DFT results

| formula | case | functional | remark | mean energy of the minority-spin Pb s level in the conduction band (above the valence band edge) [eV] | bottom of the minority-spin Pb s level in the conduction band (above the valence band edge) [eV] | top of the minority-spin Pb s level in the conduction band (above the valence band edge) [eV] | filling of the minority-spin Pb s level in the conduction band [%] | share on Pb of the minority-spin Pb s level in the conduction band [%] |
|---|---|---|---|---|---|---|---|---|
| InGaZnO<sub>4</sub> (space group R3m) doped with 1.4×10²¹ cm⁻³ Pb on 11.1% of the Ga sites | crystal with separate Ga and Zn layers, neutral dopants in a periodic supercell, undoped r2SCAN lattice parameters, without SOC | r2SCAN | not checked against measurements; its carriers are neither clearly free nor bound | 1.96 | 1.78 | 2.08 | 0.0 | 30 |